Calculated properties

Task: estimate the PBE+U result for V5BO9 [Cmc21].
Answer: ΔEf -2.54 eV atom⁻¹

Q: What does DFT-r2SCAN give for Re2 Si1 [P6₃/mmc] (remark: doubtful: it includes the strain energy of another functional's geometry)?
A: The ΔEf is 0.29 eV atom⁻¹.